Q: What does HSE06 ΔSCF on r2SCAN geometries give for a B-on-Al substitution adjacent to an O-on-N substitution in wurtzite AlN (charge -1, atom: Al with 1 O at 1.83 Å and 3 N at 1.87 to 1.88 Å, 1.8 Å from the defect) (remark: such values missed their lab check, which had only other elements)?
A: The core-level Al 2p binding-energy shift (relative to the perfect crystal) is 0.01 eV.

Q: What does HSE06 ΔSCF on r2SCAN geometries give for C on Al's site next to a vacancy of O in alpha-Al2O3 [R-3c] (charge +1, atom: Al with 5 O at 1.81 to 1.94 Å, 2.0 Å from the defect) (remark: such values missed their lab check, which had only other elements)?
A: The core-level Al 2p binding-energy shift (relative to the perfect crystal) is 0.83 eV.

Task: estimate the r2SCAN ΔSCF result for Al on Si's site next to interstitial H in beta-Si3N4 [P63/m] (charge 0, atom: Al with 4 N at 1.80 to 1.92 Å, part of the defect) (remark: such values missed their lab check, which had only other elements).
Answer: core-level Al 2p binding-energy shift (relative to Al on Si's site at charge -1) 0.93 eV, initial-state part of the Al 2p shift (relative to Al on Si's site at charge -1) 0.93 eV and final-state (screening) part of the Al 2p shift (relative to Al on Si's site at charge -1) 0.00 eV

Task: estimate the r2SCAN ΔSCF on HSE06 geometries result for an Al atom (bonded to 5 O at 1.82 to 1.97 Å; 1.6 Å from the defect's centre; 0.1 Å into the amorphous HfO2 from the interface) at an O vacancy (charge +1; spin moment 1 μB; 1.7 Å into the amorphous HfO2 from the interface) in a stack of a-HfO2/a-Al2O3 stack (remark: atoms' shifts narrowly missed their lab check; one small model of the interface; the mean of any spin-split line; includes a wider rearrangement of the stack; the carrier is trapped on other atoms nearby; the frozen core made Al's shifts 12% off in test molecules; the band offset between the layers probably has the wrong sign).
Answer: core-level Al 2p binding-energy shift (relative to the mean line inside the amorphous Al2O3 without the defect) 0.45 eV